LAK on r²SCAN geometries run on InGaZnO4 with an amorphous structure, In atom (bonded to 6 O; 4.00 Å from the defect) at interstitial H (charge -1; as H on metal; nearest metals Zn at 1.8 Å, In at 1.8 Å, In at 2.6 Å, In at 3.2 Å and Ga at 3.3 Å) (remark: such values missed their lab check, which had only other elements; a learned potential made the glass; usually not the lowest form at this charge; includes a lasting rearrangement of the glass) finished: indium-115 quadrupolar coupling C_Q = -192 MHz